Computed values

We ran DFT (PBE) on Mg at the Li position in LiC [Immm, orthorhombic] (-1% (001) epitaxial strain, dopant fraction 1/32) and found that its substitution energy is 1.2 eV.
When the (010) NiCo2Fe3 surface [Cmmm, orthorhombic] (film 17.5 angstroms in thickness) is calculated with r2SCAN+rVV10, the net magnetic moment μ is 2.2 μB per atom.
We ran DFT (PBE) on a neutral Zn vacancy in ZnBe3O4 [I-42m, tetragonal] (+0.5% biaxial strain in the (001) plane, 32-atom supercell) and found that its computed largest eigenvalue gap in the neighborhood of the Fermi level is 3.843 eV and its computed electronic gap between occupied and empty levels is 0.342 eV.
We ran DFT (PBEsol) on the (11-20) Si4C surface [R3m, rhombohedral] (film 7.0 angstroms in thickness) and found that its density of electronic states g(E) within roughly 0.2 eV on either side of the Fermi level is 0.179 states/eV per atom.
When Si3Ge3N8 [R3, rhombohedral] is calculated with hybrid DFT (HSE06), the computed largest eigenvalue gap in the neighborhood of the Fermi level is 4.661 eV and the computed electronic gap between occupied and empty levels is 4.661 eV.
We ran DFT (r2SCAN) on the (11-20) anti-CdI2-type silver oxide surface (film 7.7 angstroms in thickness) and found that its E_vac − EF is 5.1 eV.
When the (110) NiCoSi2 surface [Pmm2, orthorhombic] (film 8.6 angstroms in thickness) is calculated with DFT (PBEsol), the density of electronic states g(E) within roughly 0.2 eV on either side of the Fermi level is 0.561 states/eV per atom and the largest on-site spin moment is 0.000 μ_B.
When Sn at the In position in InSc2YN4 [I-4m2, tetragonal] (-0.75% (001) epitaxial strain, dopant fraction 1/5) is calculated with DFT (PBEsol), the cell parameter a is 4.591 Å, the lattice parameter c is 9.252 Å, the average distance from the impurity site to the 6 nearest atoms is 2.280 Å and the ΔV/V (per-atom volumes) is -0.298 %.
When a neutral Ti vacancy in TiN [I4/mmm] (under +3% of biaxial strain in the (001) plane, 32-atom cell) is calculated with DFT (r2SCAN), the density of electronic states g(E) within roughly 0.4 eV on either side of the Fermi level is 0.437 states/eV per atom.
We ran MACE-MPA-0 (machine-learned potential) on Zr2HfLa4O12 [R-3, rhombohedral] and found that its Debye temperature ΘD from the average sound velocity is 432.4 K.
We ran DFT-LDA on GeBiSbTe4 [R3m, rhombohedral] and found that its hole effective mass (harmonic mean over directions) is 0.066 m_0.
When Ge2Sb2Se5 [Cm, monoclinic] is calculated with DFT-LDA, the average distance between Se and its 4 nearest neighbours is 2.779 Å.
We ran DFT (PBE) on neutral interstitial F in potassium hexafluoroplatinate(IV) (K2PtF6) [P-3, trigonal] (27-atom simulation cell) and found that its computed largest eigenvalue gap in the neighborhood of the Fermi level is 2.159 eV and its computed electronic gap between occupied and empty levels is 0.481 eV.
When Sb at the Nb position in WNbSe4 [P-6m2, hexagonal] (1 of 4 replaced) is calculated with rVV10, the density of electronic states g(E) within roughly 0.4 eV on either side of the Fermi level is 0.291 states/eV per atom.
We ran PBEsol+U on a neutral Mg vacancy in ZnMgO2 [Cmmm, orthorhombic] (32-atom simulation cell) and found that its computed largest eigenvalue gap in the neighborhood of the Fermi level is 2.234 eV and its computed electronic gap between occupied and empty levels is 0.000 eV. In experiments on Mg0.5Zn0.5O (alloy), the band gap is 4.5 eV (film, metastable solid solution).
We ran WC on Ge at the Al position (next to 4 Cu and 4 Ir) in Al4Cu2CoIr [P4mm, tetragonal] (25% Ge doping) and found that its density of electronic states g(E) within roughly 0.4 eV on either side of the Fermi level is 0.410 states/eV per atom, its M_tot per cell is 0.033 μ_B and its largest on-site spin moment is 0.050 μ_B.
When an atomically thin sheet of Ga4SeS3 [Cm, monoclinic] (1 ML) is calculated with PBEsol+D3, the computed direct gap Eg,dir is 2.630 eV.
When a neutral As vacancy (site 4 of 4) in Al2GaBAs4 [Pm, monoclinic] (32-atom simulation cell) is calculated with DFT (PBEsol) (remark: doubtful: the moment doesn't fit the electron count, so bands are partly filled on this k-mesh), the M_tot per cell is 0.613 μ_B and the largest on-site spin moment is 0.034 μ_B.
We ran DFT (PBEsol) on Cd4MgSe5 [I-4m2, tetragonal] and found that its electron effective mass is 0.08 m_0.
We ran MACE-MPA-0 (machine-learned potential) on Hf8C5 [R-3m, rhombohedral] and found that its elastic modulus C44 is 78.09 GPa.
We ran DFT (PBEsol) on Sn2AgCu2Co3 [Pmm2, orthorhombic] and found that its crystal density is 9.813 g/cm^3, its mean distance to the closest neighbouring atom is 2.556 Å, its cell parameter a is 4.318 Å, its b lattice parameter is 5.600 Å, its lattice parameter c is 4.543 Å and its average distance between Cu and its 12 nearest neighbours is 2.679 Å.
We ran MACE-MPA-0 (machine-learned potential) on the (11-20) surface of La2AgCuSi2 [P-6m2] (8.5 Å film) and found that its surface formation energy is 1.0 J/m^2.
We ran DFT (PBE) on the (010) TiHfN surface [Cmmm, orthorhombic] (film 7.5 angstroms in thickness) and found that its surface formation energy is 2.6 J/m^2.
We ran SevenNet-0+D3(BJ) (machine-learned potential) on a sheet of 4H-SnS2 [P63mc] (2 layers) and found that its energy of cleavage is 0.3 J/m^2.